Computed values

wurtzite Ga0.75Sc0.25N with Gd on 4.17% of the cation sites (stress-free, one quasi-random Ga34Sc12Gd2N48 cell) was studied in r2SCAN+rVV10, where its volumetric mass density equals 5.500 g/cc, its effective polar-mode frequency perpendicular to the c-axis equals 532 1/cm and its effective polar phonon frequency (∥ c) equals 462 1/cm.

Within GGA-PBEsol, cleavage through a sheet of Y on Co sites in the (0001) plane of cobalt metal (Co) (P6<sub>3</sub>/mmc, no. 194) (4.78 Y per nm² or 1 per 4 primitive cells of the plane, neutral cell, cut between atomic planes 1.98 Å apart) is found to have a tensile stress across the cleavage plane when rigidly opened by 2.2 Å of 5.92 GPa.

Within HSE06 on r2SCAN geometries, a Zn atom (bonded to 4 O; 3.86 Å from the defect) at an O vacancy (charge 0; the missing O was bonded to 4 Zn; nearest metals Zn at 1.7 Å, Zn at 1.8 Å, Zn at 2.0 Å, Zn at 2.1 Å and Zn at 2.8 Å) in amorphous indium gallium zinc oxide with an atomic ratio of In:Ga:Zn = 1:1:4 (remark: such values missed their lab check; a learned potential made the glass) is found to have a C_Q (e²qQ/h) of ⁶⁷Zn of 21.9 MHz.

atomic O adsorbed on Mo(110) precovered with 1.1 PhEt per nm² (1.75 nm² cell, PhEt: ethylbenzene) was studied in r2SCAN+rVV10//rev-vdW-DF2 (remark: the same calculation in rev-vdW-DF2 missed its lab check on clean surfaces), where its energy of formation from H<sub>2</sub>O(g) and H<sub>2</sub>(g) equals -1.95 eV.

Within PBEsol on HSE06 geometries, Ti on Si's site next to interstitial H in beta-Si3N4 (P63/m) (charge -2, spin 1/2, about Cs symmetry, nucleus: H with 2 Si at 1.75 Å and 1 Ti at 1.78 Å, part of the defect, 1.78 Å from the atom with the most spin) is found to have an isotropic component of the ¹H hyperfine tensor of -15.7 MHz, an axial component b of the ¹H hyperfine tensor (with A∥ = a + 2b) of 9.48 MHz and an atomic spin population (Voronoi partitioning) of 0.014 electrons.

Al solute at the Σ5(210)[001] STGB in fcc Cu (one solute atom per 0.86 nm²) was studied in r²SCAN (remark: not checked against measurements), where its free-surface segregation energy, ΔE<sub>seg</sub>^FS, relative to substitutional solute in bulk Cu, with the solute where cleavage leaves it (negative = segregation favored) equals -0.02 eV.

the gas-phase reaction AlEt3 + H2S → AlEt2(SH) + C2H6 was studied in ωB97M(2)//PBE0-D3(BJ) (remark: not checked against measurements; the barrier from the reactants' complex may be much higher), where its enthalpy of activation at 298 K (one step, relative to separated reactants) equals 15.1 kJ/mol.

Within B2GP-PLYP-D3(BJ)//ωB97X-D3(BJ), gaseous Zr(OMe)3(SMe) (name: (methanethiolato)trimethoxozirconium) (remark: not checked against measurements; the ion is at best metastable; a dipole-bound anion wouldn't show in this basis) is found to have an adiabatic electron affinity of -0.20 eV.